At the PW91 level, NbMo in R-3m shows a formation energy of 0.26 eV atom⁻¹.
At the PBE level, Ca2AlTaO6 in P4/mmm, no. 123 shows a formation energy of -2.98 eV atom⁻¹.
At the BLYP level, Co2InCu in Cm (remark: doubtful: it includes the strain energy of another functional's geometry) shows a formation energy of 0.33 eV atom⁻¹.
At the r²SCAN level, rhombohedral LaAlO3 in R-3c (remark: doubtful: it includes the strain energy of another functional's geometry) shows a formation energy of -3.68 eV atom⁻¹. Experimentally, it has a formation enthalpy of -3588 kJ/mol for La2Al2O6 (298 K).
According to rev-vdW-DF2, PbSn3O4 in Cm, no. 8 has a formation energy of -1.31 eV atom⁻¹.
At the PBEsol level, NaIn3 in Pm-3m, no. 221 shows a formation energy of -0.10 eV atom⁻¹.
At the optB88-vdW level, Hf3GeO8 in Cm, no. 8 (remark: doubtful: it includes the strain energy of another functional's geometry) shows a formation energy of -3.24 eV atom⁻¹.
At the PBE+U level, La3ScMn2O8 in P4mm, no. 99 shows a formation energy of -3.17 eV atom⁻¹.
At the PBE level, ordered Ge0.5Si0.5O2 in R-3m, no. 166 shows a formation energy of -2.14 eV atom⁻¹.
At the PBEsol level, AlGaSnO5 in P2/m, no. 10 (remark: doubtful: it includes the strain energy of another functional's geometry) shows a formation energy of -2.16 eV atom⁻¹.
According to PBEsol, ZrTaSi4 in C2/m, no. 12 has a formation energy of -0.55 eV atom⁻¹.
According to SevenNet-l3i5+D3(BJ) (machine-learned potential), ordered Hf0.25Zr0.25Ti0.5Se2 in C222, no. 21 (remark: doubtful: it relaxed to a cell whose proportions differ from the given one's by over 8%) has a formation energy of -1.05 eV atom⁻¹.